Simulation summary

| compound | system | functional | remark | desorption energy of the etch product [eV] |
|---|---|---|---|---|
| ZrO2(-111) (monoclinic, fluorinated surface, 18.0 F/nm²) | reaction Zr(CH3)* + 3 F* → Zr vacancy + ZrF3(CH3)(g) at a top Zr atom (originally bonded to 6 F; already out on the surface, 6.4 Å from its lattice site), reconstructed surface, 1.33 nm² cell | r2SCAN+rVV10 | not checked against measurements; includes a rearrangement of the surface; the surface has many rebuilt forms, and lower ones may exist; the surface is metastable, as it has a lower form | 2.56 |
| α-AlF3(01-12) at its sixfold-coordinated site | reaction Al(SCH3)* + 2 F* → Al vacancy + AlF2(SCH3)(g) at a top Al atom (originally bonded to 6 F), 1.92 nm² surface cell | rev-vdW-DF2//r2SCAN+rVV10 | not checked against measurements | 4.78 |